Computed values

## Y4GaSbTe2 in P2/m
r2SCAN+rVV10 results
Fermi-level DOS projected onto Te 5p orbitals (per eV per Te atom): 0.054

## Ag4SF3 in P2/c
DFT-r2SCAN results
Fermi-level DOS projected onto Ag 4d orbitals (per eV per Ag atom): 0.37
Fermi-level DOS projected onto S 3p orbitals (per eV per S atom): 1.52
Fermi-level DOS projected onto F 2p orbitals (per eV per F atom): 0.12

## HfTa2Nb in Immm
DFT-r2SCAN results
Fermi-level DOS projected onto Hf 5d orbitals (per eV per Hf atom): 1.02
Fermi-level DOS projected onto Ta 5d orbitals (per eV per Ta atom): 1.19
Fermi-level DOS projected onto Nb 4d orbitals (per eV per Nb atom): 1.29

## Na2Cu2CrTe4 in C2/m
DFT-r2SCAN results
Fermi-level DOS projected onto Cu 3d orbitals (per eV per Cu atom): 0.24
Fermi-level DOS projected onto Cr 3d orbitals (per eV per Cr atom): 0.081
Fermi-level DOS projected onto Te 5s orbitals (per eV per Te atom): 0.004
Fermi-level DOS projected onto Te 5p orbitals (per eV per Te atom): 0.46

## NbNi4Ga in C2/m
DFT-r2SCAN results
Fermi-level DOS projected onto Nb 4d orbitals (per eV per Nb atom): 0.76
Fermi-level DOS projected onto Ni 3d orbitals (per eV per Ni atom): 0.59
Fermi-level DOS projected onto Ga 4s orbitals (per eV per Ga atom): 0.096
Fermi-level DOS projected onto Ga 4p orbitals (per eV per Ga atom): 0.22

## BaSr2Au in R3m
DFT-r2SCAN results
Fermi-level DOS projected onto Ba 5d orbitals (per eV per Ba atom): 0.17
Fermi-level DOS projected onto Sr 4d orbitals (per eV per Sr atom): 0.083
Fermi-level DOS projected onto Au 5d orbitals (per eV per Au atom): 0.004

## NiPdTaTe3 in P21/m
r2SCAN+rVV10 results
Fermi-level DOS projected onto Ni 3d orbitals (per eV per Ni atom): 0.35
Fermi-level DOS projected onto Pd 4d orbitals (per eV per Pd atom): 0.36
Fermi-level DOS projected onto Ta 5d orbitals (per eV per Ta atom): 0.39
Fermi-level DOS projected onto Te 5s orbitals (per eV per Te atom): 0.007
Fermi-level DOS projected onto Te 5p orbitals (per eV per Te atom): 0.33

## TiAuZn in P-62m
DFT-r2SCAN results
Fermi-level DOS projected onto Ti 3d orbitals (per eV per Ti atom): 0.70
Fermi-level DOS projected onto Au 5d orbitals (per eV per Au atom): 0.066
Fermi-level DOS projected onto Zn 3d orbitals (per eV per Zn atom): 0.005

## CaMnCoP2 in I-4m2
DFT-r2SCAN results
Fermi-level DOS projected onto Ca 3d orbitals (per eV per Ca atom): 0.18
Fermi-level DOS projected onto Mn 3d orbitals (per eV per Mn atom): 0.49
Fermi-level DOS projected onto Co 3d orbitals (per eV per Co atom): 0.44
Fermi-level DOS projected onto P 3p orbitals (per eV per P atom): 0.14

## Nb2FeGe2 in C2/m
DFT-r2SCAN results
Fermi-level DOS projected onto Nb 4d orbitals (per eV per Nb atom): 0.56
Fermi-level DOS projected onto Fe 3d orbitals (per eV per Fe atom): 0.75
Fermi-level DOS projected onto Ge 4s orbitals (per eV per Ge atom): 0.008
Fermi-level DOS projected onto Ge 4p orbitals (per eV per Ge atom): 0.066

## La5Si3O in P63/mcm
DFT-r2SCAN results
Fermi-level DOS projected onto La 5d orbitals (per eV per La atom): 0.74
Fermi-level DOS projected onto La 4f orbitals (per eV per La atom): 0.058
Fermi-level DOS projected onto Si 3p orbitals (per eV per Si atom): 0.12
Fermi-level DOS projected onto O 2p orbitals (per eV per O atom): 0.034

## L21 Ni2VGa
DFT-r2SCAN results
Fermi-level DOS projected onto Ni 3d orbitals (per eV per Ni atom): 0.63
Fermi-level DOS projected onto V 3d orbitals (per eV per V atom): 1.30
Fermi-level DOS projected onto Ga 4s orbitals (per eV per Ga atom): 0.013
Fermi-level DOS projected onto Ga 4p orbitals (per eV per Ga atom): 0.19

## Sr2Sc3Bi4 in P21/c
r2SCAN+rVV10 results
Fermi-level DOS projected onto Sr 4d orbitals (per eV per Sr atom): 0.29
Fermi-level DOS projected onto Sc 3d orbitals (per eV per Sc atom): 1.00
Fermi-level DOS projected onto Bi 6s orbitals (per eV per Bi atom): 0.005
Fermi-level DOS projected onto Bi 6p orbitals (per eV per Bi atom): 0.050

## Zr4PtCu3 in Pmm2
DFT-r2SCAN results
Fermi-level DOS projected onto Zr 4d orbitals (per eV per Zr atom): 1.02
Fermi-level DOS projected onto Pt 5d orbitals (per eV per Pt atom): 0.17
Fermi-level DOS projected onto Cu 3d orbitals (per eV per Cu atom): 0.12

## PdRh3Se8 in C2/m
r2SCAN+rVV10 results
Fermi-level DOS projected onto Pd 4d orbitals (per eV per Pd atom): 0.13
Fermi-level DOS projected onto Rh 4d orbitals (per eV per Rh atom): 0.49
Fermi-level DOS projected onto Se 4p orbitals (per eV per Se atom): 0.48

## V6FeCo in Pm-3
DFT-r2SCAN results
Fermi-level DOS projected onto V 3d orbitals (per eV per V atom): 0.60
Fermi-level DOS projected onto Fe 3d orbitals (per eV per Fe atom): 0.57
Fermi-level DOS projected onto Co 3d orbitals (per eV per Co atom): 0.55

## Ca3Ni2In3 in C2/m
DFT-r2SCAN results
Fermi-level DOS projected onto Ca 3d orbitals (per eV per Ca atom): 0.25
Fermi-level DOS projected onto Ni 3d orbitals (per eV per Ni atom): 0.46
Fermi-level DOS projected onto In 5s orbitals (per eV per In atom): 0.045
Fermi-level DOS projected onto In 5p orbitals (per eV per In atom): 0.48

## RuAl2 in I4/mmm
DFT-r2SCAN results
Fermi-level DOS projected onto Ru 4d orbitals (per eV per Ru atom): 0.069
Fermi-level DOS projected onto Al 3p orbitals (per eV per Al atom): 0.016

## Pd6Sn2S in P-62m
DFT-r2SCAN results
Fermi-level DOS projected onto Pd 4d orbitals (per eV per Pd atom): 0.21
Fermi-level DOS projected onto Sn 5s orbitals (per eV per Sn atom): 0.053
Fermi-level DOS projected onto Sn 5p orbitals (per eV per Sn atom): 0.30
Fermi-level DOS projected onto S 3p orbitals (per eV per S atom): 0.38

## EuRu(PO4)2 in C2/m
DFT-r2SCAN results
Fermi-level DOS projected onto Eu 5d orbitals (per eV per Eu atom): 0.016
Fermi-level DOS projected onto Eu 4f orbitals (per eV per Eu atom): 4.86
Fermi-level DOS projected onto Ru 4d orbitals (per eV per Ru atom): 2.16
Fermi-level DOS projected onto P 3p orbitals (per eV per P atom): 0.015
Fermi-level DOS projected onto O 2p orbitals (per eV per O atom): 0.10

## Hf5Ti2In5 in C2/m
DFT-r2SCAN results
Fermi-level DOS projected onto Hf 5d orbitals (per eV per Hf atom): 0.55
Fermi-level DOS projected onto Ti 3d orbitals (per eV per Ti atom): 0.90
Fermi-level DOS projected onto In 5s orbitals (per eV per In atom): 0.017
Fermi-level DOS projected onto In 5p orbitals (per eV per In atom): 0.16

## CaMnTi2N4 in Cmcm
DFT-r2SCAN results
Fermi-level DOS projected onto Ca 3d orbitals (per eV per Ca atom): 0.14
Fermi-level DOS projected onto Mn 3d orbitals (per eV per Mn atom): 0.99
Fermi-level DOS projected onto Ti 3d orbitals (per eV per Ti atom): 0.43
Fermi-level DOS projected onto N 2p orbitals (per eV per N atom): 0.17

## WMn2Pd9 in P4/mmm
DFT-r2SCAN results
Fermi-level DOS projected onto W 5d orbitals (per eV per W atom): 0.77
Fermi-level DOS projected onto Mn 3d orbitals (per eV per Mn atom): 0.14
Fermi-level DOS projected onto Pd 4d orbitals (per eV per Pd atom): 0.34

## VNi4Pt4 in P1
DFT-r2SCAN results
Fermi-level DOS projected onto V 3d orbitals (per eV per V atom): 1.16
Fermi-level DOS projected onto Ni 3d orbitals (per eV per Ni atom): 1.17
Fermi-level DOS projected onto Pt 5d orbitals (per eV per Pt atom): 0.53

## La3Al2O7 in I4/mmm
DFT-r2SCAN results
Fermi-level DOS projected onto La 5d orbitals (per eV per La atom): 0.44
Fermi-level DOS projected onto La 4f orbitals (per eV per La atom): 0.22
Fermi-level DOS projected onto Al 3p orbitals (per eV per Al atom): 0.002
Fermi-level DOS projected onto O 2p orbitals (per eV per O atom): 0.032

## Mg2Rh3Ge in P-3m1
DFT-r2SCAN results
Fermi-level DOS projected onto Rh 4d orbitals (per eV per Rh atom): 0.32
Fermi-level DOS projected onto Ge 4s orbitals (per eV per Ge atom): 0.033
Fermi-level DOS projected onto Ge 4p orbitals (per eV per Ge atom): 0.12

## NaCl-type TmBi
r2SCAN+rVV10 results
Fermi-level DOS projected onto Tm 5d orbitals (per eV per Tm atom): 0.14
Fermi-level DOS projected onto Bi 6s orbitals (per eV per Bi atom): 0.001
Fermi-level DOS projected onto Bi 6p orbitals (per eV per Bi atom): 0.078

## Sr2CaRh4Sn3 in P-4m2
DFT-r2SCAN results
Fermi-level DOS projected onto Sr 4d orbitals (per eV per Sr atom): 0.33
Fermi-level DOS projected onto Ca 3d orbitals (per eV per Ca atom): 0.22
Fermi-level DOS projected onto Rh 4d orbitals (per eV per Rh atom): 0.44
Fermi-level DOS projected onto Sn 5s orbitals (per eV per Sn atom): 0.048
Fermi-level DOS projected onto Sn 5p orbitals (per eV per Sn atom): 0.45

## NbCoAuZn in P4mm
DFT-r2SCAN results
Fermi-level DOS projected onto Nb 4d orbitals (per eV per Nb atom): 0.78
Fermi-level DOS projected onto Co 3d orbitals (per eV per Co atom): 0.31
Fermi-level DOS projected onto Au 5d orbitals (per eV per Au atom): 0.093
Fermi-level DOS projected onto Zn 3d orbitals (per eV per Zn atom): 0.008

## YRh2Ga5 in Immm
DFT-r2SCAN results
Fermi-level DOS projected onto Y 4d orbitals (per eV per Y atom): 0.47
Fermi-level DOS projected onto Rh 4d orbitals (per eV per Rh atom): 0.46
Fermi-level DOS projected onto Ga 4s orbitals (per eV per Ga atom): 0.033
Fermi-level DOS projected onto Ga 4p orbitals (per eV per Ga atom): 0.27

## MgZrRh4Zn2 in P4/mmm
DFT-r2SCAN results
Fermi-level DOS projected onto Zr 4d orbitals (per eV per Zr atom): 0.31
Fermi-level DOS projected onto Rh 4d orbitals (per eV per Rh atom): 0.42
Fermi-level DOS projected onto Zn 3d orbitals (per eV per Zn atom): 0.010

## Ta6Mn5Co in Immm
DFT-r2SCAN results
Fermi-level DOS projected onto Ta 5d orbitals (per eV per Ta atom): 0.18
Fermi-level DOS projected onto Mn 3d orbitals (per eV per Mn atom): 0.23
Fermi-level DOS projected onto Co 3d orbitals (per eV per Co atom): 0.17